DFT results

| compound | system | theory | zero-point energy [eV] | lowest harmonic wavenumber [cm-1] | highest harmonic wavenumber [cm-1] |
|---|---|---|---|---|---|
| gaseous InH3(PH3)⁺ | doublet, in loosely held pieces, cation of: trihydrido(phosphine)indium | ωB97X-D3(BJ) | 1.217 | 53 | 4282 |